Calculated properties

wurtzite GaN (P63mc), Sn on Ga's site next to interstitial F, charge +1, spin 1/2, about C1 symmetry, nucleus: Ga with 4 N at 1.92 to 1.97 Å, 1.94 Å from the atom with the most spin / r2SCAN on HSE06 geometries (remark: the isotropic part lacks core polarization; in a test radical the isotropic part was over 25% off the all-electron value) / isotropic hf interaction constant a of ⁶⁹Ga -76.0 MHz / dipolar hyperfine coupling T(⁶⁹Ga) (A∥ = A_iso + 2T) -2.39 MHz
β-Ga2O3, Mg_Ga–In_Ga pair, charge 0, spin 1/2, on the Ga site with 6 O at a mean 2.00 Å and the Ga site with 6 O at a mean 2.00 Å, about C1 symmetry, nucleus: Ga with 6 O at 1.93 to 2.09 Å, 2.09 Å from the atom with the most spin / PBEsol on HSE06 geometries (remark: the isotropic part lacks core polarization) / isotropic hf interaction constant a of ⁶⁹Ga -39.0 MHz / dipolar hyperfine coupling T(⁶⁹Ga) (A∥ = A_iso + 2T) 0.34 MHz